Computed values

According to r²SCAN with HSE06 band edges, Zr on Ga's site in CuAu-ordered GaAlAs2 (P-4m2) (an ordered alloy) (remark: this method missed its lab check) has a maximum stable charge state of 1 e and a lowest stable charge state of 0.00 e.